Simulation summary

crystal	case	theory	remark	A_iso(¹¹⁵In) [MHz]	smallest-magnitude principal value of the ¹¹⁵In hyperfine tensor [MHz]	intermediate-magnitude principal value of the ¹¹⁵In hyperfine tensor [MHz]	A_max(¹¹⁵In) (hyperfine principal value of largest magnitude) [MHz]
a-In–Ga–Zn–O with cation ratio In:Ga:Zn = 1:2:1	In atom (neighbours O at 2.09, 2.14, 2.14 and 2.14 Å; nearest metal Ga at 3.13 Å; 1.73 Å from the defect) with the most spin in its sphere at an O vacancy with one H 3.7 Å away (charge 0; as H on metal; the missing O was bonded to 1 In and 2 Ga; the metals nearest to the vacant site are In at 1.7 Å, Ga at 1.8 Å, In at 2.7 Å, Ga at 2.8 Å and Ga at 3.2 Å)	HSE06 on r2SCAN geometries	not checked against measurements; a learned potential made the glass; it may ionize in a larger cell; this method's Ga and In couplings were 30 to 70% too small in two measured radicals; the isotropic part lacks core polarization; this form is never the stable one in HSE06	2393	2328	2331	2522
a-In–Ga–Zn–O with cation ratio In:Ga:Zn = 2:3:1	In atom (neighbours O at 2.07, 2.09, 2.09, 2.16 and 2.59 Å; nearest metal Ga at 3.04 Å; 1.97 Å from the defect) at an O vacancy (charge +1; the missing O was bonded to 1 In and 2 Ga; nearest metals Ga at 1.8 Å, In at 2.0 Å, Ga at 2.2 Å, Zn at 3.0 Å and In at 3.2 Å)	HSE06 on r2SCAN geometries	not checked against measurements; a learned potential made the glass; this method's Ga and In couplings were 30 to 70% too small in two measured radicals; the isotropic part lacks core polarization; this form is never the stable one in HSE06	835	785	791	929
amorphous InGaZnO4	In atom (neighbours O at 2.11, 2.14, 2.23, 2.24, 2.28 and 2.35 Å; nearest metal Ga at 3.03 Å; 5.74 Å from the defect) at an O vacancy with one H 2.5 Å away (charge 0; as H on metal; the missing O was bonded to 2 In and 2 Zn; the metals nearest to the vacant site are In at 2.3 Å, Zn at 2.4 Å, Zn at 2.4 Å, In at 2.8 Å and Zn at 2.9 Å)	r2SCAN	not checked against measurements; a learned potential made the glass; it may ionize in a larger cell; this method's Ga and In couplings were 30 to 70% too small in two measured radicals; the isotropic part lacks core polarization; this form is never the stable one in HSE06	246	242	242	254
amorphous InGaO_x (In/Ga = 3/1)	In atom (neighbours O at 2.09, 2.16, 2.20, 2.27, 2.27 and 2.27 Å; nearest metal Ga at 3.25 Å; 5.6 Å from the defect) at an O vacancy holding one H (charge 0; as H on metal; the missing O was bonded to 2 In and 1 Ga; nearest metals In at 2.0 Å, Ga at 2.2 Å, Ga at 2.9 Å, In at 3.3 Å and In at 3.6 Å)	LAK on r2SCAN geometries	not checked against measurements; a learned potential made the glass; it may ionize in a larger cell; the isotropic part lacks core polarization; this form is never the stable one in HSE06	133	131	132	136
a-In–Ga–Zn–O with cation ratio In:Ga:Zn = 5:1:6	In atom (neighbours O at 2.04, 2.05, 2.06 and 2.07 Å; nearest metal Zn at 3.10 Å; 4.34 Å from the defect) at an O vacancy with one H 2.7 Å away (charge 0; as H on metal; the missing O was bonded to 1 In and 3 Zn; the metals nearest to the vacant site are Zn at 1.9 Å, Zn at 2.0 Å, In at 2.2 Å, Zn at 2.2 Å and Zn at 3.1 Å)	HSE06 on r2SCAN geometries	not checked against measurements; a learned potential made the glass; it may ionize in a larger cell; this method's Ga and In couplings were 30 to 70% too small in two measured radicals; the isotropic part lacks core polarization; this form is never the stable one in HSE06	258	254	254	265